Simulation summary

amorphous WO₃, OH coverage 4.1 nm⁻² (native WOx model), reaction Ru(C6H6)(chd) → Ru(C6H6)* + chd (Ru(C6H6)(chd) = (benzene)(1,3-cyclohexadiene)ruthenium), 1.46 nm² surface unit cell, gas-phase pressure of 10 Pa by transition-state theory on rev-vdW-DF2//r2SCAN+rVV10 (remark: this method missed its lab check on sticking probabilities; a lower path may exist; from a constrained structure, not a true saddle; its electronic state is in doubt; may be too low, as electrons probably enter the slab's coarsely sampled conduction band; one patch of a glass that a learned potential made; with estimated vibrations) → Arrhenius activation energy of the reaction from the adsorbed state (250 °C) 1.62 eV, log10 of the rate constant of the reaction from the adsorbed state in s⁻¹ (250 °C) -2.9, log10 of the reaction probability per collision (250 °C) -14.0
an adatom of Ni on free-standing monolayer 1T-HfSe2 by dielectric-dependent range-separated hybrid r2SCAN (remark: depends on the cell's size; the same atoms are lower as another defect; a charge is only barely stable; such values missed their lab check) → transition level above valence band (+2/+1) 0.01 eV, transition level below conduction band (+2/+1) 2.04 eV, transition level relative to the vacuum level (+2/+1) -6.48 eV